Simulation summary

OH/H-terminated Si(100)-(2×1) (one of each per dimer, all OH on the same side of the dimer row), surface Si atom (bonded to 3 Si, and to O of the adsorbate; 1.6 Å below the adsorbate-free surface's top heavy atom) beside reacted Ti(OMe)4 (turned into C4H13O5Ti (with OH from the slab, on Si)), adsorption density 0.85 nm⁻² by r²SCAN on r²SCAN+rVV10 geometries (remark: the surface is metastable, as it has a lower form; other products may be lower) -> Bader charge on Si in the ground state 0.64 e, final-state Bader charge of Si, including the core-hole charge -0.34 e
uncovered (100) face of Si₀.₅Ge₀.₅, reconstructed into asymmetric dimers with primitive (2×2) periodicity, surface Si atom (bonded to 2 Si and Ge, and to N of the adsorbate; 0.7 Å below the adsorbate-free surface's top heavy atom) beside intact adsorbed N2H4, adsorption density 0.82 nm⁻² by r²SCAN on r²SCAN+rVV10 geometries (remark: one random arrangement of the alloy) -> Bader charge on Si in the ground state 0.31 e, final-state Bader charge of Si, including the core-hole charge -0.47 e
beta-Si₃N₄, carbon dopant on a silicon site complexed with a titanium dopant on a silicon site (C_Si–Ti_Si), in the q = 0 charge state by DFT (r2SCAN) -> Si Bader charge (mean of 2 atoms, 3.2 Å from defect centre) 3.07 e, net atomic charge from Bader analysis for one N atom 3.3 Å from the center of the defect -2.29 e, net atomic charge from Bader analysis for one Si atom 3.4 Å from the center of the defect 3.09 e, Si Bader charge (mean of 2 atoms, 4.1 Å from defect centre) 3.08 e